{"formula": "partially Br-substituted H–Si(111), one H per top Si atom before 7.8 H→Br exchanges per nm²", "case": "one impact of a neutral 25 eV Ar atom, normal incidence at 0 K, aimed 0.1 Å off the highest Si, the path missing an Br 2.2 Å above the top by 0.10 Å and a top-level Si by 0.10 Å, when the force on the projectile is largest", "xc": "r2SCAN molecular dynamics", "remark": "one trajectory, not a mean", "F_net on the projectile [eV/Å]": 54.2, "projectile–nearest Br distance [Å]": 1.56, "depth z of the projectile (z = 0 at the topmost host atom, z > 0 below) [Å]": -3.62, "projectile kinetic energy Ek [eV]": 1.65}
{"formula": "bare Mo(110)", "case": "one impact of a neutral 50 eV Ar atom, incident at 55° from the normal, on a line that passes 1.28 Å from Mo at the top and 1.59 Å from Mo at the top, slab at 0 K, at the moment of the greatest force on the projectile", "xc": "r2SCAN molecular dynamics", "remark": "one trajectory, not a mean", "F_net on the projectile [eV/Å]": 44.7, "projectile–nearest Mo distance [Å]": 1.63, "depth z of the projectile (z = 0 at the topmost host atom, z > 0 below) [Å]": -1.48, "projectile kinetic energy Ek [eV]": 35.51}